Crystal & Symmetry & System & Theory & E$_{surf}$ [J m⁻²] \\
\hline
(201) LaNi$_{4}$Si surface & Cmmm & NSP calculation & DFT-r2SCAN & 1.70 \\